Calculations on Pd3Fe7 (C2/m, monoclinic) with PET-OMat-S (machine-learned potential) yield a volume per atom of 13.1 Å^3/atom. With GGA-PBEsol, we obtain for HfCo2Ni2In3 (P-4m2) a volume per atom of 14.8 Å^3/atom. Calculations on Mg4Pt3Al (P4/mmm, tetragonal) with GGA-PBEsol yield a volume per atom of 16.0 Å^3/atom. Calculations on Rb2LiAlH6 (Fm-3m, cubic) with HSE yield a computed bandgap energy of 3.29 eV. Calculations on MoPt12 (Im-3, cubic) with GGA-PBEsol yield a computed bandgap energy of 0.00 eV. With r²SCAN, we obtain for ordered Ge0.5Si0.5O2 (C2, monoclinic) a volume per atom of 15.3 Å^3/atom. With r²SCAN, we obtain for Al2In2NPAs2 (Aem2, orthorhombic) a D_calc of 4.678 g/cm3, an average distance from each atom to its closest neighbor of 2.229 Å, a cell parameter a of 7.826 Å, a b of 7.888 Å and a c-axis lattice parameter of 11.01 Å. With LDA, we obtain for zinc-blende Si0.5Ge0.5 (F-43m, cubic) (+2% strain applied along the [001] axis) a volume per atom of 21.1 Å^3/atom. Calculations on CrCo3 (I4/mmm, tetragonal) ((001) biaxial strain, ε = +1%) with PBEsol+DMFT yield a largest persistent d-electron local moment in the paramagnet of 0.489 Bohr magnetons, a largest unscreened (instantaneous) d-shell local moment of 2.080 Bohr magnetons and a quasiparticle mass enhancement of 1.659. Calculations on ordered Ti2Sn0.5Si0.5C (P-6m2, hexagonal) (+1% strain applied along the [11-20] axis) with MACE-MPA-0 (machine-learned potential) yield an energy relative to the unstrained structure of 1.002 meV atom⁻¹ and a longitudinal stress in uniaxial tension (+) or compression (−) of 2.283 GPa. With GGA-PBEsol, we obtain for YPd2Bi (Pm-3m) a formation energy from the elements of -0.65 eV per atom. Calculations on CrRuP (Pnma, orthorhombic) (under 7.5 GPa) with GGA-PBEsol yield a net magnetization of 0.00 μB per atom. With LDA, we obtain for ZnGa2SnO6 (R3, rhombohedral) a directionally averaged hole effective mass (harmonic mean) of 1.939 m0. With PBEsol+D3(BJ), we obtain for CaBeNH (P3m1, trigonal) a volume per atom of 9.7 Å^3/atom. Calculations on TlPbBr3 (Pnma, orthorhombic) with SCAN+rVV10 (remark: doubtful: it includes the strain energy of another functional's geometry) yield a formation energy from the elements of -1.12 eV per atom. Calculations on Fr2HfH6 (P-3m1, trigonal) with HSE yield a computed bandgap energy of 3.32 eV.